First-principles data

| crystal | symmetry | system | functional | result | measured |
|---|---|---|---|---|---|
| Bi1 O3 Sb1 | F-43m, #216 | - | DFT (PBE) | density ρ 6.57 g/cm^3; ΔE vs. competing phases 39 meV atom⁻¹; cohesive energy of the solid 4.12 eV atom⁻¹ | - |
| Co2 Ti5 V1 | P4/mmm, #123 | - | r2SCAN meta-GGA | density ρ 5.78 g/cm^3; ΔE vs. competing phases 94 meV atom⁻¹; cohesive energy of the solid 4.80 eV atom⁻¹; total density of states (TDOS) at EF 0.70 per eV per atom | - |
| Bi1 Cu1 Ra1 S3 | P4/nmm, #129 | - | r2SCAN meta-GGA | density ρ 6.64 g/cm^3; ΔE vs. competing phases 63 meV atom⁻¹; cohesive energy of the solid 3.74 eV atom⁻¹ | - |
| F3 Fr1 Mn1 | R-3m, #166 | - | r²SCAN+U | density ρ 5.98 g/cm^3; ΔE vs. competing phases -12 meV atom⁻¹ | - |
| Cl6 Pd1 Pt1 | C2/c, #15 | without spin polarization | r²SCAN+rVV10 | density ρ 4.69 g/cm^3; cohesive energy of the solid 2.98 eV atom⁻¹ | - |
| Co1 F4 Na1 | P21/c, #14 | - | r²SCAN+U | density ρ 3.50 g/cm^3; ΔE vs. competing phases -28 meV atom⁻¹ | - |
| Ag1 Al1 Gd1 | P-62m, #189 | - | r2SCAN meta-GGA | density ρ 7.48 g/cm^3; ΔE vs. competing phases 20 meV atom⁻¹; cohesive energy of the solid 3.90 eV atom⁻¹; total density of states (TDOS) at EF 0.49 per eV per atom | - |
| Cs2KOsO6 | P4mm | - | r2SCAN meta-GGA | density ρ 4.90 g/cm^3; ΔE vs. competing phases 96 meV atom⁻¹; cohesive energy of the solid 4.12 eV atom⁻¹ | - |
| dimagnesium stannide | P-62m, #189 | - | DFT (PBE) | density ρ 3.88 g/cm^3; cohesive energy of the solid 2.17 eV atom⁻¹; total density of states (TDOS) at EF 0.37 per eV per atom | Mg2Sn (antifluorite, Fm-3m): density = 3.59 g/cm³ |
| Cl2 F1 K1 O4 Ta2 | I4/mmm, #139 | - | r²SCAN+rVV10 | density ρ 5.38 g/cm^3; cohesive energy of the solid 6.04 eV atom⁻¹ | - |
| H1 O6 Re2 | Amm2, #38 | - | r2SCAN meta-GGA | density ρ 7.27 g/cm^3; ΔE vs. competing phases 34 meV atom⁻¹; cohesive energy of the solid 5.42 eV atom⁻¹; total density of states (TDOS) at EF 0.31 per eV per atom | - |
| O10 Sr1 V4 | C2/m, #12 | - | r²SCAN+U | density ρ 3.20 g/cm^3; ΔE vs. competing phases 53 meV atom⁻¹ | - |
| B4 La1 Ru4 | P42/n, #86 | - | r2SCAN meta-GGA | density ρ 8.54 g/cm^3; ΔE vs. competing phases 10 meV atom⁻¹; cohesive energy of the solid 6.51 eV atom⁻¹; total density of states (TDOS) at EF 0.72 per eV per atom | - |
| Cd1 O4 Tl1 V1 | R3, #146 | - | r2SCAN meta-GGA | density ρ 5.13 g/cm^3; ΔE vs. competing phases 52 meV atom⁻¹; cohesive energy of the solid 4.60 eV atom⁻¹ | - |
| In2 Sn1 Te4 | I-4, #82 | - | r²SCAN+rVV10 | density ρ 5.77 g/cm^3; cohesive energy of the solid 2.97 eV atom⁻¹ | - |
| ordered VSb0.5P0.5 | Cmcm, #63 | - | r2SCAN meta-GGA | density ρ 6.18 g/cm^3; ΔE vs. competing phases 169 meV atom⁻¹; cohesive energy of the solid 4.31 eV atom⁻¹; total density of states (TDOS) at EF 0.34 per eV per atom | - |